compound; system; functional; remark; result
P at the Σ7 (321)[-111] symmetric tilt grain boundary in fcc Cu; one solute atom per 0.96 nm²; DFT-r2SCAN; this method missed its lab check; E_seg,min (from a bulk Cu substitutional site, negative if bound) -0.90 eV
Ni-segregated Cu(111)/wz-AlN(000-1) coincidence interface, N-terminated; most stable interstitial site, one solute atom per 0.72 nm², matched at 13:9 surface cells, rotated by 13.9°, AlN strained by -2.2% and -2.2%; DFT-r2SCAN; "not checked against measurements; an idealized interface, with no sites tried inside the AlN; the cell's two interfaces act on each other across the thin layer"; segregation energy from substitutional solution in bulk copper (negative when the solute is bound) 0.19 eV
palladium segregated at the Cu(001)∥TiN(001) coincidence interface; substituting for Cu 1.3 Å from the interface plane, one solute atom per 0.83 nm², matched at 13:9 surface cells, rotated by 33.7°, TiN strained by 1.5% and 1.5%; DFT-r2SCAN; "not checked against measurements; an idealized interface, with no sites tried inside the TiN"; segregation energy from substitutional solution in bulk copper (negative when the solute is bound) -0.21 eV